Simulation summary

diamond cubic Si in Fd-3m, Rh on Si's site, charge -1 / r²SCAN (remark: such values missed their lab check; one k-point can split like atoms by about 0.3 eV; the frozen core may make Si's shifts 10 to 20% too large) / Si 2p EB(defective) − EB(pristine), initial state only, single atom, 3rd highest value of 3 kinds of site at 2.3 Å from the defect centre: -0.93 eV / Si 2p BE shift vs. defect-free bulk in the initial-state approximation (single atom 2.3 Å from the defect centre, 2nd highest in value of 3 environments at this distance): -0.64 eV / average Si 2p BE shift vs. the defect-free crystal in the initial-state approximation (2 atoms 2.3 Å from the defect centre, highest-valued of 3 groups at this distance): -0.19 eV / average initial-state Si 2p core-level shift (CLS, binding-energy scale) from pristine bulk for 2 atoms in the shell 3.6 Å from the defect center, lower in value of the shell's 2 environments: -0.33 eV / mean Si 2p BE shift vs. defect-free bulk in the initial-state approximation (2 atoms 3.6 Å from the defect centre, higher-valued of 2 groups at this distance): -0.24 eV / mean initial-state Si 2p binding energy shift of 2 atoms at 3.8 Å from the defect centre, relative to the pristine crystal: -0.25 eV